DFT results

Q: What does LDA give for BaRh₂O₆ (P3̄1m)?
A: The ΔHf is -1.61 eV per atom.

Task: estimate the SCAN+rVV10 result for Te₄Sb₃AsBr₄ (Cm).
Answer: ΔHf -0.40 eV per atom

Task: estimate the PBEsol result for CdAs2 (I4122).
Answer: ΔHf -0.04 eV per atom
In the lab, CdAs2 (I4122) shows a formation enthalpy of -17.6 kJ/mol (298.15 K).

Task: estimate the HSE06 result for Ba3MgO (Pm-3m).
Answer: ΔHf -1.02 eV per atom

Task: estimate the LDA result for ZrTiC (C2/m) (remark: doubtful: it includes the strain energy of another functional's geometry).
Answer: ΔHf -0.66 eV per atom

Q: What does PBEsol give for Cd₃As₂O₈ (P1̄)?
A: The ΔHf is -1.27 eV per atom.
When Cd3As2O8 (phase not stated) is measured, the formation enthalpy is -1934.3 kJ/mol (298.15 K).

Task: estimate the HSE06 result for KAcSnPbSe₄ (I4̄m2).
Answer: ΔHf -1.22 eV per atom

Q: What does r²SCAN+D3(BJ)-ATM give for Y₃Ir₂Zn (P4/mmm)?
A: The ΔHf is -0.75 eV per atom.